Computed values

[r²SCAN+U and HSE06] ramsdellite manganese(IV) oxide (#62): strongest infrared line = 498 cm-1, strongest infrared line's intensity = 983 km/mol, total infrared intensity = 3565 km/mol, highest polar longitudinal frequency = 823 cm-1
[HSE06] Al2Sn(BO3)2F2 (I41/amd): electronic permittivity = 2.41, refractive index = 1.55, birefringence = 0.016, reflectance below the gap = 0.047, electronic polarisability = 13.8 Å³ per formula unit